substitutional Pt on one Si site 5.6 Å below the Si-terminated ZrSi2(021) surface, axes c < a < b | rev-vdW-DF2 | perpendicular height of platinum measured from the outermost atoms of the clean surface -5.57 Å | Δr(Pt) relative to the lattice site 0.06 Å | closest platinum–silicon contact distance 2.40 Å | closest platinum–zirconium contact distance 2.79 Å | Bader effective charge of Pt -1.66 e | maximum host-atom displacement 0.16 Å